gaseous tin tetraiodide (SnI4), I atom (bonded to Sn; one of 4 alike), isolated, in vacuum by RPBE ΔSCF on r2SCAN+rVV10 geometries → I 3d5/2 BE (vs. E_vac, one-point calibration to experiment) 626.27 eV, I 3d5/2 core-level shift with respect to H-bound I in gaseous HI -1.29 eV
hydroxylated monoclinic HfO₂(1̄11) surface with terminal and bridging OH densities of 2.3 and 2.3 nm⁻², respectively, reaction (O)2Hf(NEtMe)2* + H2O → (O)2Hf(NEtMe)(OH)* + HNEtMe (co-reactant's ligand exchange; following O-H* + Hf(NEtMe)4 → O-Hf(NEtMe)3* + HNEtMe and then O-H* + O-Hf(NEtMe)3* → (O)2Hf(NEtMe)2* + HNEtMe; the grafted Hf is bonded to three O of the surface), 1.31 nm² supercell by HSE06-D3(BJ)//r2SCAN+rVV10 (remark: r2SCAN+rVV10 missed its lab check on barriers) → energy barrier measured from the adsorbed state 0.82 eV, transition-state energy relative to the separated reactants -0.45 eV, reverse activation energy from the adsorbed products 0.77 eV, max(Ej − Ei) over all states i and later states j of the reaction path, including the desorbed state 1.42 eV